CsVSe2 (space group C2/c); PBEsol+DMFT; largest lasting magnetic moment of any d shell in the paramagnetic regime: 1.389 Bohr magnetons; largest unscreened (instantaneous) d-shell local moment: 2.149 Bohr magnetons; effective mass enhancement: 3.246
(100)-oriented Co2Zn2Ga surface (space group P4/mbm, No. 127), t_film = 8.8 Å; PBEsol+DMFT; largest lasting magnetic moment of any d shell in the paramagnetic regime: 0.882 Bohr magnetons; largest unscreened (instantaneous) d-shell local moment: 1.501 Bohr magnetons; effective mass enhancement: 2.334
V3C (space group Pnma, No. 62); PBEsol+DMFT; largest lasting magnetic moment of any d shell in the paramagnetic regime: 0.156 Bohr magnetons; largest unscreened (instantaneous) d-shell local moment: 1.827 Bohr magnetons; effective mass enhancement: 1.244
(110)-oriented Cr2Rh3Zn surface (space group P4/mmm, No. 123), t_film = 6.3 Å; PBEsol+DMFT; largest lasting magnetic moment of any d shell in the paramagnetic regime: 3.842 Bohr magnetons; largest unscreened (instantaneous) d-shell local moment: 4.019 Bohr magnetons
Nb3AlC (space group Cmcm, No. 63); PBEsol+DMFT; largest lasting magnetic moment of any d shell in the paramagnetic regime: 0.088 Bohr magnetons; largest unscreened (instantaneous) d-shell local moment: 1.713 Bohr magnetons; effective mass enhancement: 1.093
Ni4Au3 (space group I4/mmm, No. 139); PBEsol+DMFT; largest lasting magnetic moment of any d shell in the paramagnetic regime: 0.416 Bohr magnetons; largest unscreened (instantaneous) d-shell local moment: 1.030 Bohr magnetons; effective mass enhancement: 2.724
VAgAl2 (space group P4/mmm); PBEsol+DMFT; largest lasting magnetic moment of any d shell in the paramagnetic regime: 0.242 Bohr magnetons; largest unscreened (instantaneous) d-shell local moment: 1.856 Bohr magnetons; effective mass enhancement: 1.257
Ba3Pd2PtMn3Ga3 (space group Cm, No. 8); PBEsol+DMFT; largest lasting magnetic moment of any d shell in the paramagnetic regime: 3.620 Bohr magnetons; largest unscreened (instantaneous) d-shell local moment: 3.729 Bohr magnetons
Fe2Pd6Cu (space group Fmmm), (100) surface, 3.9 Å film; PBEsol+DMFT; largest lasting magnetic moment of any d shell in the paramagnetic regime: 3.051 Bohr magnetons; largest unscreened (instantaneous) d-shell local moment: 3.145 Bohr magnetons
Zr2RuGa3 (space group P63/mmc), neutral Zr vacancy, 36-atom cell; PBEsol+DMFT; largest lasting magnetic moment of any d shell in the paramagnetic regime: 0.098 Bohr magnetons; largest unscreened (instantaneous) d-shell local moment: 1.501 Bohr magnetons
D022 VAl3 (space group I4/mmm, No. 139), germanium replacing vanadium, 1 out of 9; PBEsol+DMFT; largest lasting magnetic moment of any d shell in the paramagnetic regime: 0.290 Bohr magnetons; largest unscreened (instantaneous) d-shell local moment: 1.914 Bohr magnetons
LiCa2RuO6 (space group P21/c, No. 14); PBEsol+DMFT; largest lasting magnetic moment of any d shell in the paramagnetic regime: 0.521 Bohr magnetons; largest unscreened (instantaneous) d-shell local moment: 1.754 Bohr magnetons
CuZnF5 (space group C2/c, No. 15), neutral zinc vacancy, 28-atom supercell; PBEsol+DMFT (remark: not the ground state); largest lasting magnetic moment of any d shell in the paramagnetic regime: 1.678 Bohr magnetons; largest unscreened (instantaneous) d-shell local moment: 1.772 Bohr magnetons
MnFe6Ge (space group P-6m2, No. 187); PBEsol+DMFT; largest lasting magnetic moment of any d shell in the paramagnetic regime: 3.359 Bohr magnetons; largest unscreened (instantaneous) d-shell local moment: 3.574 Bohr magnetons
Y4FeGe8 (space group Pmm2, No. 25); PBEsol+DMFT; largest lasting magnetic moment of any d shell in the paramagnetic regime: 0.995 Bohr magnetons; largest unscreened (instantaneous) d-shell local moment: 1.933 Bohr magnetons
ordered Li2MnBr3.5Cl0.5 (space group Imm2, No. 44), intermediate defect pair; PBEsol+DMFT; largest lasting magnetic moment of any d shell in the paramagnetic regime: 4.872 Bohr magnetons; largest unscreened (instantaneous) d-shell local moment: 4.885 Bohr magnetons